DFT results

At the HSE06 level, cubic barium chloride shows a calculated band gap of 6.83 eV.